Simulation summary

[HSE06+D3(BJ)] Ti3VTe8 (space group R-3m, rhombohedral) (remark: doubtful: it includes the strain energy of another functional's geometry): formation energy = -0.71 eV/atom
[LDA] In2PbF4 (space group I4/mmm, tetragonal), two-dimensional structure, 3-layer: computed smallest direct gap = 1.574 eV
[GGA-PBEsol] SrRuRhSi2 (space group I-4m2, tetragonal), (100) surface, d_slab = 8.3 Å: surface formation energy = 1.88 J m⁻²
[r2SCAN+rVV10] Zr2Ti2CrN5 (space group R3m), neutral N vacancy (next to 6 Ti), 40-atom cell: electronic density of states near the Fermi level (within about 0.4 eV) = 0.352 states/eV per atom, spin polarization near EF = -5.99 %, total spin moment ms of the cell = 9.021 μ_B, largest atomic spin magnetic moment = 2.421 μ_B
[r²SCAN] HfNbTi2C4 (space group Cm, monoclinic), (010) surface, d_slab = 7.8 Å: electronic density of states near the Fermi level (within about 0.2 eV) = 0.276 states/eV per atom
[PET-MAD-S 1.6 (machine-learned potential)] YZr5Zn6 (space group Immm, orthorhombic): lowest optical-branch frequency at the BZ center (negative for an imaginary mode) = 46.01 cm-1
[r²SCAN] Ba2CaRuO6 (space group Fm-3m, cubic), (110) surface, d_slab = 8.8 Å (remark: not the ground state): mean nearest-neighbour (NN) spacing = 2.116 angstrom, slab thickness between the outermost nuclei = 8.259 angstrom, smallest interatomic separation = 1.767 angstrom
[r²SCAN] RbSeS2 (space group P1, triclinic) (remark: doubtful: it relaxed to a cell whose proportions differ from the given one's by over 8%): formation energy = -0.60 eV/atom